DFT results

When wurtzite-structure SrO with 4 of its Sr atoms replaced by Be, 16 formula units per cell (single SQS, zero stress, space group P1) is calculated with r2SCAN+rVV10 (remark: not checked against measurements; the wurtzite cell is probably only metastable; the wurtzite cell's phonons weren't tested), the shortest lattice constant is 3.992 Å, the middle lattice constant is 4.086 Å, the longest lattice constant is 5.108 Å, the volume per formula unit is 35.98 Å³ and the largest displacement from an ideal site is 1.97 Å.